First-principles data

With DFT (LDA), we obtain for the (100) PdSn4 surface (P4/nbm, no. 125) (d_slab = 12.9 Å) (remark: doubtful: it includes the strain energy of another functional's geometry) a surface formation energy of 0.89 J/m2.
With MACE-MPA-0 (machine-learned potential), we obtain for hafnium germanate (I41/amd, no. 141) a formation enthalpy of -2.76 eV/atom.
With DFT-HSE06, we obtain for SrMg5SeS5 (P1, no. 1) an electron effective mass m* of 0.42 m_0.
Calculations on the (10-11) Ta6Fe7 surface (R-3m, no. 166) (d_slab = 4.1 Å) with PET-OMat-S (machine-learned potential) yield a surface formation energy of 2.89 J/m2.
With DFT (LDA), we obtain for ZrTiNb2Si8 (C222, no. 21) (remark: doubtful: it includes the strain energy of another functional's geometry) an energy of mixing ΔE_mix (reference states: TiNbSi4 and ZrNbSi4, both in space group F222) of 2.512 meV atom⁻¹.
With DFT-r2SCAN, we obtain for Rb3Ag3As2 (R-3m, no. 166) a volume of 30.1 Å³/atom.
Calculations on a neutral Ca vacancy in Ca2Pt4NiGe3 (P-4m2) (30-atom cell) with r2SCAN+SOC yield a DOS within ~0.4 eV of EF of 0.613 states/eV per atom.
Calculations on FeNi5Ga2 (I4/mmm, no. 139) with DFT-r2SCAN yield a magnetic moment of 0.61 μB/atom.